First-principles data

## triclinic C20H18F2N2O4 (space group P-1), at 0.5 GPa
rVV10 results
calculated min. direct gap: 1.232 eV

## Sn5CdSe6 (space group C2/m), on the lattice of Sn5GeSe6
vdW-DF-cx results
calculated min. direct gap: 0.204 eV

## cubic CoBaNaH6 (space group F-43m), +2.25% shear strain between [110] and [001]
HSE06 results
calculated min. direct gap: 4.428 eV
E_strained − E_unstrained: 0.247 meV per atom
shear stress: 0.298 GPa

## triclinic C8H26Al2N4 (space group P-1), +2% biaxial strain in the (001) plane, other dimensions held
r2SCANh results
calculated min. direct gap: 4.947 eV